Calculated properties

HgCd2STe2 [Cm] by SCAN+rVV10 (remark: doubtful: the gap is so narrow that the bands may be inverted) => m_h* (harmonic average over directions) 0.083 m_0
IrSiS [P21/c] by PBEsol => m_h* (harmonic average over directions) 0.445 m_0, VRH shear modulus G 100.3 GPa, E_Hill 252.9 GPa, Hill-averaged Poisson ratio 0.261, aggregate compressional wave velocity V_P 5.887 km s⁻¹
CaAs2S4 [R-3m] by r2SCAN+D3(BJ) => m_h* (harmonic average over directions) 1.020 m_0
Zn3GaAlO6 [R3m] by r2SCAN+D4 => m_h* (harmonic average over directions) 1.200 m_0
W2SeSTe2 [P1] by rVV10 => m_h* (harmonic average over directions) 1.187 m_0, VRH shear modulus G 24.98 GPa, E_Hill 62.78 GPa, ω_max(Γ) of the simulation cell 353.0 cm-1, mixing enthalpy with respect to Pm WSeTe and Pm WSTe 3.017 meV atom⁻¹, Hill-averaged Poisson ratio 0.257
CsRbNa2S2 [P4mm] by MS2 => m_h* (harmonic average over directions) 1.405 m_0
CsLiTiF6 [P312] by PBEsol => m_h* (harmonic average over directions) 2.425 m_0, VRH shear modulus G 11.31 GPa, E_Hill 29.52 GPa, C11 43.66 GPa, C12 18.37 GPa
YAlO2S [P4mm] by r²SCAN (remark: doubtful) => m_h* (harmonic average over directions) 0.820 m_0
SrCaW2O8 [I-4] by r2SCAN+rVV10 (remark: doubtful) => m_h* (harmonic average over directions) 2.264 m_0
Zn5Se3Te2 [R3m] by PBEsol => m_h* (harmonic average over directions) 0.195 m_0, VRH shear modulus G 26.43 GPa, E_Hill 68.78 GPa, C11 98.60 GPa, C12 39.14 GPa
BaBiSe3 [C2/m] by PBEsol => m_h* (harmonic average over directions) 0.303 m_0, VRH shear modulus G 12.57 GPa, E_Hill 32.96 GPa, Hill-averaged Poisson ratio 0.311, aggregate compressional wave velocity V_P 2.796 km s⁻¹
K2NaAs [F-43m] by r²SCAN => m_h* (harmonic average over directions) 0.466 m_0